Calculated properties

Formula & Symmetry & Case & Method & Remark & Result \\
\hline
BeZn₆S₄Te₃ & #8 & neutral missing Zn atom (VZn) (site 2 of 6), 28-atom host supercell & r2SCAN & - & theoretical largest energy gap near the Fermi level 1.295 eV; theoretical highest occupied to lowest unoccupied eigenvalue gap 0.000 eV \\
Sr₂PdZn₃Ga₄ & #21 & Sn replacing Zn (SnZn) (5-fold site), 1 of 9 replaced & AM05 & - & D(E) averaged from about 0.4 eV below to about 0.4 eV above EF 0.426 states/eV per atom \\
InAl2B2As5 & R3m & (11-20) surface, 3.8 Å film & HISS & doubtful: it includes the strain energy of another functional's geometry & E_surf 0.40 J/m^2 \\
ordered Cd₀.₅Hg₀.₅Se(010) & #8 & 4.3 Å thick & HISS & doubtful: it includes the strain energy of another functional's geometry & E_surf 0.22 J/m^2 \\